Simulation summary

* bixbyite indium(III) oxide, substitutional Ga impurity at the In site neighboring a substitutional C impurity at the O site (Ga_In–C_O), charge +3, spin 1/2, on the In site with 6 O at a mean 2.19 Å, about C1 symmetry, nucleus: In with 5 O at 2.06 to 2.17 Å, 3.53 Å from the atom with the most spin: PBEsol on HSE06 geometries (remark: probably depends on the cell's size; the isotropic part lacks core polarization) ¹¹⁵In isotropic hyperfine constant 421 MHz, axial hyperfine parameter b for indium-115 (with A∥ = a + 2b) 3.29 MHz